DFT results

Crystal  Case  Theory  Remark  Result
fluorine-terminated rutile GeO₂(110) slab (5.6 on-top and 5.6 bridge-site F per nm²) that has adsorbed 3.7 HF per nm²  1.07 nm² surface cell  r2SCAN+rVV10  a rebuilt layer, which a real surface needn't reach; sensitive to the slab's thickness  mean net atomic charge (Bader) of added H with 1 O neighbors 0.66 e; mean H-O bond length for added hydrogen bonded to 1 O 0.988 angstrom
initially clean TiO₂-ended tetragonal SrTiO₃(001) slab in which 9.9 O nm⁻² have each been replaced by 2 F  1.21 nm² surface cell  r2SCAN+rVV10  a rebuilt layer, which a real surface needn't reach; the slab may be too thin  mean Bader charge (added F bonded to 2 Sr and 1 Ti, with at least one of those over 0.6 Å above it) -0.76 e; mean F-Ti bond length (added F bonded to 2 Sr and 1 Ti, with at least one of those over 0.6 Å above it) 1.912 Å; mean F-Sr bond length (added F bonded to 2 Sr and 1 Ti, with at least one of those over 0.6 Å above it) 2.569 Å
GaN(101̄0) with one fluorine (F) on each top Ga and one H on each top N, in which 2.0 N per nm² are replaced by 3 F each  0.99 nm² surface cell  r2SCAN+rVV10  a rebuilt layer, which a real surface needn't reach  mean net atomic charge (Bader) of added F with 2 Ga neighbors -0.77 e; mean F-Ga bond length for added fluorine bonded to 2 Ga 1.953 angstrom
HF adsorbed at 3.1 nm⁻² on fluorinated bixbyite Y₂O₃(111) bearing 3.1 bridge-bonded F per nm²  1.94 nm² surface cell  r2SCAN+rVV10  a rebuilt layer, which a real surface needn't reach  mean net atomic charge (Bader) of added F with 3 Y neighbors -0.85 e; mean F-Y bond length for added fluorine bonded to 3 Y 2.435 angstrom
initially bare Nb(110), after adsorbing 9.8 S per nm²  0.92 nm² cell  r2SCAN+rVV10  a rebuilt layer, which a real surface needn't reach  mean net atomic charge (Bader) of added S with 4 Nb neighbors -0.98 e; mean S-Nb bond length for added sulfur bonded to 4 Nb 2.578 angstrom
bare Mo(211) following bromine adsorption, 1.0 × 10¹⁴ cm⁻² Br added  0.97 nm² surface cell  r2SCAN+rVV10  r2SCAN+rVV10's magnetism here may be an artefact  mean net atomic charge (Bader) of added Br with 2 Mo neighbors -0.57 e; mean Br-Mo bond length for added bromine bonded to 2 Mo 2.603 angstrom
initially bare WO₃(001) (monoclinic phase) + 5.5 HBr/nm² adsorbed  1.08 nm² surface cell  r2SCAN+rVV10  -  mean net atomic charge (Bader) of added Br with 1 W neighbors -0.48 e; mean Br-W bond length for added bromine bonded to 1 W 2.596 angstrom
H-terminated 4H-SiC(0001̄) (one H per top C) with 1.0 H per nm² replaced by F  0.98 nm² surface cell  r2SCAN+rVV10  on the hexagonally stacked one of this polytype's two terraces  mean net atomic charge (Bader) of added F with 1 C neighbors -0.65 e; mean F-C bond length for added fluorine bonded to 1 C 1.461 angstrom
β-Si₃N₄(0001) terminated with 6.0 OH and 6.0 NH per nm², at an adsorbed HCl coverage of 1.3 per nm²  1.50 nm² surface cell  r2SCAN+rVV10  a rebuilt layer, which a real surface needn't reach; the starting surface has a lower form  mean net atomic charge (Bader) of added Cl with 1 Si neighbors -0.80 e; mean Cl-Si bond length for added chlorine bonded to 1 Si 2.052 angstrom
diamond(111), with one H on each top C atom, after adsorbing 9.1 O per nm²  0.88 nm² surface cell  r2SCAN+rVV10  -  mean q_Bader(O) for added O bonded to 1 C and 1 H -1.17 e; ⟨d_O–C⟩ for added O with 1 C and 1 H neighbors 1.441 angstrom; mean O–H distance for added O bonded to 1 C and 1 H 0.989 angstrom
Si–Co–Si-terminated CoSi₂(111) dosed from the pristine state to 12.8 adsorbed O per nm²  1.10 nm² surface cell  r2SCAN+rVV10  a rebuilt layer, which a real surface needn't reach  mean net atomic charge (Bader) of added O with 2 Si neighbors -1.67 e; mean O-Si bond length for added oxygen bonded to 2 Si 1.647 angstrom
initially bare ZrN(100), after adsorbing 4.8 O per nm²  0.84 nm² cell  r2SCAN+rVV10  a rebuilt layer, which a real surface needn't reach  mean net atomic charge (Bader) of added O with 2 Zr neighbors -1.26 e; mean O-Zr bond length for added oxygen bonded to 2 Zr 1.956 angstrom
a rearranged form of amorphous SiO2 with free OH, after adsorbing 1.4 HCl per nm²  1.45 nm² cell  r2SCAN+rVV10  a rebuilt layer, which a real surface needn't reach; one patch of a glass that a learned potential made  mean net atomic charge (Bader) of added Cl with 1 Si neighbors -0.78 e; mean Cl-Si bond length for added chlorine bonded to 1 Si 2.019 angstrom
bare Co(0001) following hydrogen adsorption, 28.5 × 10¹⁴ cm⁻² H added  0.63 nm² surface cell  r2SCAN+rVV10  a lower structure may exist  mean Bader charge (added H bonded to 3 Co, in an hcp hollow) -0.31 e; mean H-Co bond length (added H bonded to 3 Co, in an hcp hollow) 1.718 Å
clean adatom/rest-atom reconstructed Si(111)-(2×2) after uptake of 2.0 HF/nm²  1.53 nm² surface cell  r2SCAN+rVV10  a rebuilt layer, which a real surface needn't reach  mean net atomic charge (Bader) of added F with 1 Si neighbors -0.88 e; mean F-Si bond length for added fluorine bonded to 1 Si 1.599 angstrom
I adsorbed on clean InP(110), coverage 5.4 nm⁻²  1.47 nm² surface cell  r2SCAN+rVV10  a rebuilt layer, which a real surface needn't reach  mean net atomic charge (Bader) of added I with 2 In neighbors -0.40 e; mean I-In bond length for added iodine bonded to 2 In 2.872 angstrom
initially bare amorphous Al2O3, after adsorbing 2.7 HBr per nm²  1.11 nm² cell  r2SCAN+rVV10  a rebuilt layer, which a real surface needn't reach; one patch of a glass that a learned potential made  mean net atomic charge (Bader) of added Br with 1 Al neighbors -0.79 e; mean Br-Al bond length for added bromine bonded to 1 Al 2.338 angstrom
originally bare a-InGaZnO₄ slab with 7.7 S atoms/nm² substituted on O sites  1.16 nm² surface cell  r2SCAN+rVV10  a rebuilt layer, which a real surface needn't reach; one patch of a glass that a learned potential made; the slab may be too thin  mean q_Bader(S) for added S bonded to 1 Ga and 2 Zn -0.89 e; mean S–Zn distance for added S bonded to 1 Ga and 2 Zn 2.316 angstrom; ⟨d_S–Ga⟩ for added S with 1 Ga and 2 Zn neighbors 2.265 angstrom
bare Rh(100) following fluorine adsorption, 27.9 × 10¹⁴ cm⁻² F added  1.15 nm² surface cell  r2SCAN+rVV10  a rebuilt layer, which a real surface needn't reach; its electronic state is in doubt; r2SCAN+rVV10's magnetism here may be an artefact  mean net atomic charge (Bader) of added F with 2 Rh neighbors -0.57 e; mean F-Rh bond length for added fluorine bonded to 2 Rh 2.025 angstrom